Formula	System	Functional	Remark	Result
bare Ru(0001)	ordered monolayer of the phosphonic acid C6H2F5O3P (R-PO(OH)2 → RPO3H* + ½ H2, R = pentafluorophenyl), 3.97 molecules per nm², 2 per cell	BEEF-vdW on rev-vdW-DF2 geometries	not checked against measurements	average reaction energy per adsorbate (uncoated surface and gas as reference, negative = favourable) -1.99 eV; bare-substrate work function 5.24 eV
bare θ-TaN(0001), ending in Ta	ordered monolayer of the carboxylic acid C19H38O2 (R-COOH → RCOO* + ½ H2, R = octadecyl), 5.38 molecules per nm², 2 per cell	r²SCAN+rVV10 on rev-vdW-DF2 geometries	not checked against measurements; the uncoated surface has a lower, rebuilt form; a carboxylate has bent over, and binds through its carbon too	average reaction energy per adsorbate (uncoated surface and gas as reference, negative = favourable) -4.41 eV